Calculated properties

PBEsol predicts that ordered Ge₀.₆₂₅Si₀.₃₇₅ in P3m1 (ε_[0001] = -3.6%, uniaxial) has a unit-cell parameter a of 3.971 Å, a c of 12.47 Å, a crystallographic density Dx of 4.363 g/cm^3, a nearest-neighbor distance averaged over all atoms of 2.377 Å, a shortest bond length from Ge to its first coordination sphere of 2.352 Å and a maximum first-shell bond length around germanium of 2.428 Å.